Computed values

At the SCAN level, ZrIrCoAl (F-43m, no. 216) (+2.4% (001) biaxial strain) shows a DOS within ~0.2 eV of EF of 0.248 states/eV per atom, a ⟨vF⟩ of 5.113 10⁵ m/s, a spin polarization near the Fermi level of 99.41 % and a max. atomic spin moment ms of 1.411 μ_B.